Calculated properties

## cubic SiC (space group F-43m), Ti_Si substitutional defect at a 30° Shockley partial with C core, Burgers vector 1/6⟨112⟩, line along ⟨110⟩, glide plane (111), core structure: glide set, with its core atoms paired along the line, one defect per 12.3 Å of line
dielectric-dependent r2SCAN hybrid on r2SCAN geometries results
remark: the same calculation in r2SCAN missed its lab check in Si
dislocation binding energy of the defect with charge 0, positive if attractive: 0.77 eV